CuAu<sub>3</sub>Al<sub>2</sub> (space group Pmc2<sub>1</sub>)
functional: r²SCAN
mass density: 12.57 g/cm3
ΔE vs. competing phases: 58 meV atom⁻¹
cohesion energy: 3.82 eV/atom
DOS(E<sub>F</sub>): 0.27 per eV per atom

zircon-type LuVO<sub>4</sub>
functional: r²SCAN
mass density: 6.29 g/cm3
ΔE vs. competing phases: -195 meV atom⁻¹
cohesion energy: 6.64 eV/atom
measured: density 6.23 g/cm³ (zircon type)

Cu<sub>19</sub>As<sub>2</sub> (space group P-3), (10-10) surface plane
functional: r²SCAN
surface formation energy: 1.35 J m⁻²

CsBa6Ru2Ir3O18 (space group C2/m)
functional: r²SCAN+rVV10
mass density: 7.11 g/cm3
ΔE vs. competing phases: 40 meV atom⁻¹
cohesion energy: 5.36 eV/atom

HgGa<sub>2</sub>SnAsP<sub>3</sub> (space group Cm)
functional: a fit to the RPA's screening (on r²SCAN's bands)
range-separation parameter: 1.21 Å⁻¹

La<sub>3</sub>ZnAlSeS<sub>6</sub> (space group P6<sub>3</sub>)
functional: HSE06
theoretical energy band gap: 3.07 eV

CsSnCl3 (space group Pnma)
functional: HSE06 with spin-orbit coupling
ΔE<sub>g</sub> (smallest vertical gap minus band gap, HSE06 with SOC): 0.00 eV
spin–orbit lowering of the HSE06 gap E<sub>g</sub>: 0.32 eV

AlTi8Sn7F48 (space group P4/mmm)
functional: r²SCAN
atomic volume: 19.0 Å3/atom

Ag12Cu4TeBr15 (space group I-43m), (110) surface, slab: large
functional: RPBE
remark: relaxed again to a volume 11% larger than its try's
E<sub>ad</sub> of H using RPBE: 0.20 eV
ΔE<sub>ads</sub>(CO) at the RPBE level: -0.53 eV
DFT-RPBE adsorption energy of atomic hydrogen minus that of CO: 0.73 eV

cubic Laves phase LaAl<sub>2</sub>
functional: r²SCAN
shear modulus of elasticity: 48 GPa
modulus of elasticity: 118 GPa

KCa<sub>2</sub>Ni<sub>2</sub>Ru<sub>4</sub>P<sub>6</sub> (space group I4/mmm)
functional: r²SCAN
area-averaged γ of the equilibrium crystal shape (ECS): 0.81 J m⁻²
percentage of total facet area from the dominant form in the equilibrium morphology: 58 %
flatness of the crystal's equilibrium form: 3.37
elongation of the equilibrium crystal habit: 1
sphericity Ψ of the equilibrium particle shape: 0.74
formation energy of a 5 nm nanoparticle: -0.763 eV/atom

Ta<sub>6</sub>MoN<sub>7</sub> (space group P-6)
functional: r²SCAN
magnetization M: 0.00 μB/atom

CuMgTeI (space group P-42<sub>1</sub>m)
functional: HSE06
magnetization M: 0.00 μB/atom

PbCu12Zn5Ge6Se24 (space group C2)
functional: HSE06
magnetization M: 0.00 μB/atom

Na5InO4 (space group Pmmn), (101) surface
functional: r²SCAN
remark: on (101), nearest to O
H<sub>2</sub> dissociation barrier relative to the adsorbed molecule at the r2SCAN level: 0.05 eV
DFT-r2SCAN transition-state energy for bond cleavage in H<sub>2</sub>: -0.15 eV

Mg2Ni3Pt (space group R-3m), (20-25) surface
functional: r²SCAN
work function Φ: 3.98 eV